Task: estimate the HSE12s result for an Al<sub>5</sub>MnRh<sub>6</sub>(010) slab (#65) (12.6 Å thick film) (remark: doubtful: it includes the strain energy of another functional's geometry).
Answer: surface formation energy 2.31 J m⁻²

Q: What does MACE-MPA-0 (machine-learned potential) give for an AuPd<sub>6</sub>Zn<sub>2</sub>(001) slab (#69) (12.0 Å thick film)?
A: The surface formation energy is 1.41 J m⁻².

Q: What does DFT (r2SCAN) give for the (010) surface of Ag2CrGaF8 (Cmmm) (11.4 Å film)?
A: The surface formation energy is 0.14 J m⁻².

Task: estimate the r2SCAN+rVV10 result for a La<sub>2</sub>MgY(100) slab (#119) (9.9 Å thick film) (remark: doubtful: it includes the strain energy of another functional's geometry).
Answer: surface formation energy 0.92 J m⁻²

Q: What does EAM (force field) give for an Ag<sub>7</sub>Al(100) slab (#139) (4.0 Å thick film)?
A: The surface formation energy is 1.02 J m⁻².

Q: What does SevenNet-0 (machine-learned potential) give for a Rh<sub>4</sub>Ru(001) slab (#87) (3.8 Å thick film)?
A: The surface formation energy is 1.73 J m⁻².

Q: What does r2SCAN+SOC give for an Al<sub>2</sub>C<sub>2</sub>MoNb<sub>3</sub>(11-20) slab (#156) (6.1 Å thick film) (remark: doubtful: it includes the strain energy of another functional's geometry)?
A: The surface formation energy is 2.67 J m⁻².

Q: What does hybrid DFT (HSE06) give for the (100) surface of InAl4P5 (I-4) (8.8 Å film)?
A: The surface formation energy is 1.63 J m⁻².